Simulation summary

Calculations on Cd8SeTe7 (Pmm2) with r2SCAN (remark: doubtful) yield a refractive index at 589 nm of 3.016, a refractive index at 193 nm of 1.784 and a 193 nm extinction coefficient of 2.223.
Calculations on a (110) slab of Cs₂LiFeCl₆ (Fm3̄m) (7.1 Å film) with r2SCAN+rVV10 (remark: not the ground state) yield an E_vac − E_CBM of 5.16 eV.
With HSE06, we obtain for Sn substituting for Cu in Cu2Al3 (P-3m1) (1 in 12) (remark: doubtful: it includes the strain energy of another functional's geometry) an energy of substitution of 2.83 eV.
Calculations on SmNi₂Si₂ (I4/mmm) with N12 yield a DOS near EF (about ±0.2 eV) of 1.871 states/eV per atom, a spin polarization near the Fermi level of 59.00 % and a maximum spin magnetic moment on a single atom of 5.346 Bohr magnetons.
Calculations on a (101̄1) slab of Ti₂V₄W₃ (P3̄m1) (10.2 Å film) with HSEsol yield a magnetic moment of 0.75 Bohr magnetons per atom.
Calculations on the (0001) surface of MnPt3 (P63/mmc) (6.8 Å film) with HSE06 (remark: doubtful: it includes the strain energy of another functional's geometry) yield a γ_surf of 1.46 J/m^2.
Calculations on Nb₁₃Pd₃ (Amm2) with TM yield a DOS near EF (about ±0.4 eV) of 0.911 states/eV per atom.
Calculations on the Bᵢ (q = 0) defect in Y₆Ge₂As₃Se (P1̄) (36-atom cell, from the pure elements) with SG4 (remark: doubtful: it includes the strain energy of another functional's geometry) yield a defect formation energy of 0.17 eV.
With BEEF-vdW, we obtain for the Bi_Te defect in TaW₃Se₇Te (P3m1) (1 in 4) a DOS near EF (about ±0.4 eV) of 0.189 states/eV per atom.
Calculations on the I_S defect (site 4 of 4) in 8H-ZnS (3.12% I) with PBEsol+D3(BJ) (remark: doubtful: the moment doesn't fit the electron count, so bands are partly filled on this k-mesh) yield a total magnetic moment per cell of 0.737 Bohr magnetons and a maximum spin magnetic moment on a single atom of 0.093 Bohr magnetons.
Calculations on In substituting for V in Hf2VTe6 (P-1) (1 in 4) with PBEsol+DMFT yield a largest screened d-shell local moment in the paramagnetic phase of 1.944 Bohr magnetons and a highest instantaneous on-site magnetic moment of the d electrons of 2.502 Bohr magnetons.
Calculations on a (110) slab of IrRhCoAl₃ (P4mm) (4.2 Å film) with HSE06 yield a calculated band gap of 0.00 eV.
With r2SCAN, we obtain for a (100) slab of NiBi₄ (P4/nbm) (6.5 Å film) (remark: doubtful) a γ_surf of 0.37 J/m^2.
Calculations on W₂SiN (P2) with PET-MAD-S 1.6 (machine-learned potential) yield a shear modulus (VRH average) of 123.7 GPa, a modulus of elasticity (Hill average) of 320.5 GPa, a polycrystalline Poisson's ratio ν (Hill average) of 0.295, a polycrystalline longitudinal sound velocity of 5.677 km/s, an isotropic aggregate VS of 3.059 km/s and a Debye temperature from elastic constants of 433.8 K.
With sX-LDA, we obtain for a (010) slab of Al₃As₂Sb (Pmn2₁) (12.4 Å film) (remark: doubtful: it includes the strain energy of another functional's geometry) a γ_surf of 0.78 J/m^2.
Calculations on a neutral Zr vacancy (14-fold site) in Zr6MnSn2 (P-62m) (27-atom cell, from the pure elements) with PBEsol yield a defect formation energy of 3.11 eV.
With HSE06, we obtain for a (001) thin film of NbV₂Ga₂ (about 10 Å thick ({110} on the underlying tetragonal axes), with W for the outermost V) a calculated band gap of 0.00 eV.
Calculations on the Ir_In (q = 0) defect in Sr₂Ir₂InSi (P4mm) (24-atom cell) with r2SCAN+SOC (remark: doubtful: the average over energy may be far from the value at the Fermi level itself, and can even change the other way) yield a DOS near EF (about ±0.4 eV) of 0.438 states/eV per atom.
Calculations on the Au_Mg defect in MgYCu (Pbcm) (1 in 8) with r2SCAN yield an energy of substitution of -1.33 eV.
With HSE06, we obtain for the (001) surface of Ti5NbAl6 (Immm) (5.9 Å film) a calculated band gap of 0.00 eV.
Calculations on a (110) slab of Pt₃CuAl₂ (P4/mmm) (8.0 Å film) with r2SCAN+SOC yield a DOS near EF (about ±0.2 eV) of 0.382 states/eV per atom.
Calculations on the V_La (q = 0) defect (next to 12 Al, 1 La and 3 Sr) in SrLa₃Al₈ (Cm) (36-atom cell) with AM05 yield a DOS near EF (about ±0.4 eV) of 0.561 states/eV per atom.
With r2SCAN+SOC, we obtain for the C_N defect in Ti₅Ge₃N (P6₃/mcm) (1 in 4) an energy of substitution of 1.79 eV.
Calculations on the V_Zn (q = 0) defect in La₅Ag₂Zn (I4/mcm) (32-atom cell, from the pure elements) with r2SCAN yield a defect formation energy of 1.12 eV.